DFT results

| compound | symmetry | system | method | remark | result |
|---|---|---|---|---|---|
| YGaAl2N4 | P3m1 | - | revPBE | - | volume per atom 13.0 Å³ per atom |
| In4SSe2Te3 | - | atomically thin sheet | HSE06@PBE | doubtful | ionization potential 4.91 eV |
| Rb2LiV3F12 | R-3m | - | DFT-r2SCAN | - | computed gap between occupied and unoccupied bands at the sampled k-points (may overestimate the band gap, reported as 0 below 0.1 eV) 0.62 eV |
| 2H-SnS2 | - | -3.6% uniaxial strain parallel to [1-100] | PET-OMAD-S+D3(BJ) (machine-learned potential) | - | volume per atom 20.7 Å³ per atom |
| ZnTeO4 | F-43m | - | DFT-PBEsol | - | effective mass of electrons 0.28 m0 |
| B2NP | P-6m2 | - | rev-vdW-DF2 | - | bulk modulus B 93 GPa |
| ZrTiN2 | R-3m | - | DFT-r2SCAN | doubtful: it includes the strain energy of another functional's geometry | E_form -1.93 eV atom⁻¹ |
| CsCl-type PdIn | - | +3% equibiaxial strain in (001), other strain components zero | DFT-PBE | - | D(E) averaged from about 0.2 eV below to about 0.2 eV above EF 0.410 states/eV per atom; strain energy Es 21.34 meV/atom; average in-plane stress (σxx + σyy)/2 (tensile > 0) 5.869 GPa |